One HCl molecule in fluorinated silicate glass (SiOF) containing 7 at.% F (Si$_{36}$F$_{8}$O$_{68}$ cell) (one amorphous cell, at its Si7O7 ring bottleneck, nearest atom 2.02 Å from the center in the gas-free matrix, minimum penetrant–matrix distance H–O 1.80 Å) was studied in r²SCAN on r²SCAN+rVV10 geometries (remark: not checked against measurements; the glass is a bond-switching model), where its activation energy of permeability (peak of the lowest-barrier path across the glass, gas-phase reference) equals 1.09 eV and its E$_{TS}$ − E$_{min}$ for diffusion (TS: highest point of the easiest path through the glass, min: lowest-energy site) equals 1.32 eV.
Within PBE0-D3(BJ) on r²SCAN+rVV10 geometries, one N2 molecule in glassy Ta$_{2}$O$_{5}$ (one amorphous cell, at its Ta5O5 ring bottleneck, nearest atom 1.31 Å from the center in the gas-free matrix, minimum penetrant–matrix distance N–O 2.41 Å) (remark: not checked against measurements; a learned potential made the glass; bonds of the glass change) is found to have an activation energy of permeability (peak of the lowest-barrier path across the glass, gas-phase reference) of 3.68 eV and an E$_{TS}$ − E$_{min}$ for diffusion (TS: highest point of the easiest path through the glass, min: lowest-energy site) of 4.04 eV.
Within rev-vdW-DF2 on r²SCAN+rVV10 geometries, one Kr atom in amorphous SiO2 of ordinary density, built by bond switching (at one cell's bottleneck, in a ring of 7 Si and 7 O atoms, centred 2.22 Å from the nearest atom of the undisturbed glass, closest contact Kr to O 2.69 Å) (remark: the same calculation in r2SCAN+rVV10 missed its lab check on average over such films; the glass is a bond-switching model) is found to have an activation energy of permeability (peak of the lowest-barrier path across the glass, gas-phase reference) of 2.07 eV and an E$_{TS}$ − E$_{min}$ for diffusion (TS: highest point of the easiest path through the glass, min: lowest-energy site) of 2.37 eV.
One Ne atom in a-SiCN:H (21 at.% H, Si$_{46}$N$_{32}$C$_{26}$H$_{28}$) (bottleneck in one cell, ring of 8 Si + 4 C + 4 N, center 1.64 Å from the closest atom of the pristine glass, closest contact d(Ne–H) = 1.97 Å) was studied in rev-vdW-DF2 on r²SCAN+rVV10 geometries (remark: not checked against measurements; the glass is a bond-switching model; the top is approximate, as no saddle converged), where its activation energy of permeability (peak of the lowest-barrier path across the glass, gas-phase reference) equals 0.89 eV and its E$_{TS}$ − E$_{min}$ for diffusion (TS: highest point of the easiest path through the glass, min: lowest-energy site) equals 1.02 eV.
Within r²SCAN on r²SCAN+rVV10 geometries, one NH3 molecule in amorphous Si4O5N2 (at one cell's bottleneck, in a ring of 7 Si, 2 N and 5 O atoms, centred 1.79 Å from the nearest atom of the undisturbed glass, closest contact N to Si 1.80 Å) (remark: not checked against measurements; a learned potential made the glass; bonds of the glass change) is found to have an activation energy of permeability (peak of the lowest-barrier path across the glass, gas-phase reference) of 1.30 eV and an E$_{TS}$ − E$_{min}$ for diffusion (TS: highest point of the easiest path through the glass, min: lowest-energy site) of 2.10 eV.
One Ar atom in glassy Si$_{3}$N$_{4}$ (at the bottleneck of one cell, in a ring of 6 Si and 6 N atoms, centered 1.08 Å from the nearest atom of the unperturbed glass, shortest contact Ar–Si 2.13 Å) was studied in r²SCAN on r²SCAN+rVV10 geometries (remark: not checked against measurements; a learned potential made the glass; bonds of the glass change), where its activation energy of permeability (peak of the lowest-barrier path across the glass, gas-phase reference) equals 7.45 eV and its E$_{TS}$ − E$_{min}$ for diffusion (TS: highest point of the easiest path through the glass, min: lowest-energy site) equals 6.16 eV.
Within r²SCAN on r²SCAN+rVV10 geometries, one H2 molecule in organosilica glass (SiCOH) with Si:CH3 = 3:1 (model composition Si$_{30}$C$_{10}$O$_{55}$H$_{30}$) (at the bottleneck in one periodic cell, closest contact 2.25 Å between H of the gas and H of the glass, opening centred 2.11 Å from the nearest atom of the undisturbed structure) (remark: not checked against measurements; the glass is a bond-switching model; the top is approximate, as no saddle converged) is found to have an activation energy of permeability (peak of the lowest-barrier path across the glass, gas-phase reference) of 0.24 eV and an E$_{TS}$ − E$_{min}$ for diffusion (TS: highest point of the easiest path through the glass, min: lowest-energy site) of 0.27 eV.
One Cl2 molecule in phosphosilicate glass with one P to eight Si (modelled as Si32P4O74) (at one cell's bottleneck, centred 2.1 Å from the nearest atom of the undisturbed glass, closest contact Cl to O 2.73 Å) was studied in rev-vdW-DF2 on r²SCAN+rVV10 geometries (remark: not checked against measurements; the glass is a bond-switching model; what the saddle joins is unconfirmed; the top is approximate, as no saddle converged), where its activation energy of permeability (peak of the lowest-barrier path across the glass, gas-phase reference) equals 1.27 eV and its E$_{TS}$ − E$_{min}$ for diffusion (TS: highest point of the easiest path through the glass, min: lowest-energy site) equals 1.69 eV.
Within r²SCAN+rVV10, one He atom in amorphous hydrogenated silicon nitride (SiN:H) with 20 atomic percent hydrogen (simulation cell Si$_{44}$N$_{62}$H$_{26}$) (in one cell's bottleneck window, ringed by 6 silicon and 6 nitrogen atoms, centered 1.65 Å from the nearest atom of the unperturbed matrix, closest approach 1.76 Å between helium and hydrogen) (remark: not checked against measurements; the glass is a bond-switching model) is found to have an activation energy of permeability (peak of the lowest-barrier path across the glass, gas-phase reference) of 1.03 eV, an E$_{TS}$ − E$_{min}$ for diffusion (TS: highest point of the easiest path through the glass, min: lowest-energy site) of 0.98 eV and a ZPE correction to the permeation barrier of 0.07 eV.
Within rev-vdW-DF2 on r²SCAN+rVV10 geometries, one CH4 molecule in Si$_{27}$C$_{18}$O$_{45}$H$_{54}$ supercell representing low-k OSG (SiCOH) with 2 terminal methyls per 3 Si (at the bottleneck in one periodic cell, closest contact 2.15 Å between H of the gas and H of the glass, opening centred 1.77 Å from the nearest atom of the undisturbed structure) (remark: not checked against measurements; the glass is a bond-switching model; the gas only turns or shifts at the saddle; one of the path's saddles is unconfirmed, so the barrier may be too low; a lower path may be missing; the top is approximate, as no saddle converged) is found to have an activation energy of permeability (peak of the lowest-barrier path across the glass, gas-phase reference) of 0.23 eV and an E$_{TS}$ − E$_{min}$ for diffusion (TS: highest point of the easiest path through the glass, min: lowest-energy site) of 0.41 eV.
Within r²SCAN+rVV10, one CH4 molecule in hydrogenated amorphous silicon carbide (SiC:H) with 42% H (modelled as Si40C44H60) (at one cell's bottleneck, centred 1.1 Å from the nearest atom of the undisturbed glass, closest contact H to H 1.73 Å) (remark: not checked against measurements; the glass is a bond-switching model) is found to have an activation energy of permeability (peak of the lowest-barrier path across the glass, gas-phase reference) of 2.74 eV, an E$_{TS}$ − E$_{min}$ for diffusion (TS: highest point of the easiest path through the glass, min: lowest-energy site) of 2.35 eV and a ZPE correction to the permeation barrier of 0.16 eV.
Within r²SCAN+rVV10, one Ne atom in a-SiCN:H (39 at.% H, Si$_{36}$N$_{22}$C$_{28}$H$_{54}$) (bottleneck in one cell, ring of 12 Si + 5 C + 7 N, center 1.75 Å from the closest atom of the pristine glass, closest contact d(Ne–H) = 2.01 Å) (remark: not checked against measurements; the glass is a bond-switching model) is found to have an activation energy of permeability (peak of the lowest-barrier path across the glass, gas-phase reference) of 0.66 eV, an E$_{TS}$ − E$_{min}$ for diffusion (TS: highest point of the easiest path through the glass, min: lowest-energy site) of 0.79 eV and a ZPE correction to the permeation barrier of 0.03 eV.
Within PBE0-D3(BJ) on r²SCAN+rVV10 geometries, one Ne atom in a-C:H with 36 at.% H (modeled as C$_{96}$H$_{54}$) (at the bottleneck of one simulation cell, centered 1.89 Å from the nearest atom of the unperturbed glass, shortest guest–host contact Ne···H 1.99 Å) (remark: not checked against measurements; the glass is a bond-switching model) is found to have an activation energy of permeability (peak of the lowest-barrier path across the glass, gas-phase reference) of 0.49 eV and an E$_{TS}$ − E$_{min}$ for diffusion (TS: highest point of the easiest path through the glass, min: lowest-energy site) of 0.57 eV.
Within r²SCAN on r²SCAN+rVV10 geometries, one NH3 molecule in trigonally bonded (sp²) a-BN (one amorphous cell, at its B8N8 ring bottleneck, nearest atom 2.24 Å from the center in the gas-free matrix, minimum penetrant–matrix distance H–N 2.07 Å) (remark: not checked against measurements; the glass is a bond-switching model; for the intact gas, which may also react with the glass; a lower path may be missing) is found to have an activation energy of permeability (peak of the lowest-barrier path across the glass, gas-phase reference) of 1.71 eV and an E$_{TS}$ − E$_{min}$ for diffusion (TS: highest point of the easiest path through the glass, min: lowest-energy site) of 2.60 eV.
One H2O molecule in borophosphosilicate glass with three B and two P to 14 Si (modelled as Si28B6P4O75) (at one cell's bottleneck, in a ring of 5 Si, 1 B, 1 P and 7 O atoms, centred 2.12 Å from the nearest atom of the undisturbed glass, closest contact H to O 1.91 Å) was studied in r²SCAN+rVV10 (remark: not checked against measurements; the glass is a bond-switching model; a lower path may be missing), where its activation energy of permeability (peak of the lowest-barrier path across the glass, gas-phase reference) equals -0.01 eV, its E$_{TS}$ − E$_{min}$ for diffusion (TS: highest point of the easiest path through the glass, min: lowest-energy site) equals 0.69 eV and its ZPE correction to the permeation barrier equals 0.11 eV.
Within rev-vdW-DF2 on r²SCAN+rVV10 geometries, one HF molecule in non-crystalline SiO$_{2}$ with 1 mol of OH per 6 mol of Si (simulation cell Si$_{36}$O$_{75}$H$_{6}$) (one amorphous cell, at its Si13O13 ring bottleneck, nearest atom 2.08 Å from the center in the gas-free matrix, minimum penetrant–matrix distance H–O 1.59 Å) (remark: not checked against measurements; the glass is a bond-switching model) is found to have an activation energy of permeability (peak of the lowest-barrier path across the glass, gas-phase reference) of 0.15 eV and an E$_{TS}$ − E$_{min}$ for diffusion (TS: highest point of the easiest path through the glass, min: lowest-energy site) of 0.71 eV.
One HCl molecule in organosilicate glass (SiCOH) with one methyl group to each Si (modelled as Si22C22O33H66) (at one cell's bottleneck, centred 1.46 Å from the nearest atom of the undisturbed glass, closest contact H to H 2.29 Å) was studied in PBE0-D3(BJ) on r²SCAN+rVV10 geometries (remark: not checked against measurements; the glass is a bond-switching model; the top is approximate, as no saddle converged), where its activation energy of permeability (peak of the lowest-barrier path across the glass, gas-phase reference) equals 0.06 eV and its E$_{TS}$ − E$_{min}$ for diffusion (TS: highest point of the easiest path through the glass, min: lowest-energy site) equals 0.46 eV.
One H2 molecule in amorphous SiBCN containing 8 atomic percent hydrogen (modeled as Si$_{28}$B$_{24}$N$_{54}$C$_{8}$H$_{10}$) (at the bottleneck of one simulation cell, within a ring of 4 Si, 3 B and 7 N, centered 1.89 Å from the nearest atom of the unperturbed glass, shortest contact H···N 1.93 Å) was studied in rev-vdW-DF2 on r²SCAN+rVV10 geometries (remark: not checked against measurements; the glass is a bond-switching model; for the intact gas, which may also react with the glass), where its activation energy of permeability (peak of the lowest-barrier path across the glass, gas-phase reference) equals 1.22 eV and its E$_{TS}$ − E$_{min}$ for diffusion (TS: highest point of the easiest path through the glass, min: lowest-energy site) equals 1.40 eV.
Within PBE0-D3(BJ) on r²SCAN+rVV10 geometries, one CH4 molecule in amorphous SiOCN with 11% H (modelled as Si40O40N18C10H14) (at one cell's bottleneck, in a ring of 8 Si, 1 C, 2 N and 5 O atoms, centred 2.04 Å from the nearest atom of the undisturbed glass, closest contact H to H 1.89 Å) (remark: not checked against measurements; the glass is a bond-switching model) is found to have an activation energy of permeability (peak of the lowest-barrier path across the glass, gas-phase reference) of 0.51 eV and an E$_{TS}$ − E$_{min}$ for diffusion (TS: highest point of the easiest path through the glass, min: lowest-energy site) of 0.85 eV.
One Ne atom in hydrogenated amorphous silicon, with 10% H (modelled as H12Si108) (at one cell's bottleneck, in a ring of 8 Si atoms, centred 2.29 Å from the nearest atom of the undisturbed glass, closest contact Ne to Si 2.47 Å) was studied in r²SCAN+rVV10 (remark: not checked against measurements; a learned potential made the glass), where its activation energy of permeability (peak of the lowest-barrier path across the glass, gas-phase reference) equals 2.09 eV, its E$_{TS}$ − E$_{min}$ for diffusion (TS: highest point of the easiest path through the glass, min: lowest-energy site) equals 1.93 eV and its ZPE correction to the permeation barrier equals 0.04 eV.
One Ne atom in H-free amorphous silicon oxycarbide with 9 at.% C (Si$_{42}$C$_{10}$O$_{64}$ model) (at the bottleneck of one simulation cell, within a ring of 10 Si, 1 C and 9 O, centered 2.34 Å from the nearest atom of the unperturbed glass, shortest contact Ne···O 2.43 Å) was studied in r²SCAN+rVV10 (remark: not checked against measurements; the glass is a bond-switching model), where its activation energy of permeability (peak of the lowest-barrier path across the glass, gas-phase reference) equals 0.16 eV, its E$_{TS}$ − E$_{min}$ for diffusion (TS: highest point of the easiest path through the glass, min: lowest-energy site) equals 0.31 eV and its ZPE correction to the permeation barrier equals 0.02 eV.
Within r²SCAN+rVV10, one triplet O2 molecule in glassy Si$_{2}$N$_{2}$O (remark: not checked against measurements; a learned potential made the glass; the search can miss sites where the gas takes an electron or reacts; for the intact gas, which may also react with the glass; in some cells the gas is partly an ion, which semilocal DFT favours, or the gas reacts beyond the saddle, or another electronic state may be lower, or some of the gas's spin passes to the glass) is found to have a 5-cell median of the bottleneck energy on the easiest permeation path through the glass, relative to the permeant in vacuum of 3.38 eV, a permeation barrier including zero-point energy, from the gas phase to the top of the easiest path through the glass (median over 5 cells) of 3.45 eV, a median E$_{a}$ for diffusion (highest transition state on the easiest route through the glass vs. the most stable site, n = 5 cells) of 3.08 eV and a migration energy E$_{m}$ including zero-point energy (highest point of the easiest path across the glass, relative to the most stable site, 5-cell median) of 3.09 eV.